Calculated properties

1. BiNiZr (F-43m, No. 216): MACE-MPA-0 (machine-learned potential) shear modulus (Hill average) 48.73 GPa, Young's modulus (Hill average) 128.4 GPa, elastic constant C11 205.8 GPa, elastic constant C12 73.11 GPa, elastic constant C44 39.58 GPa, Poisson's ratio (Hill average) 0.318
2. ScGe2 (P21/m): PET-MAD-S 1.6 (machine-learned potential) shear modulus (Hill average) 59.72 GPa, Young's modulus (Hill average) 143.8 GPa, Poisson's ratio (Hill average) 0.204, longitudinal speed of sound in a polycrystal 5.299 km/s, transverse speed of sound in a polycrystal 3.232 km/s, elastic Debye temperature 402.4 K